Calculated properties

Calculations on NiPtIr12 [P-1] (on the lattice of NiPtCu12) with r2SCAN+rVV10 yield a density of states within about 0.4 eV of the Fermi energy of 0.757 states/eV per atom.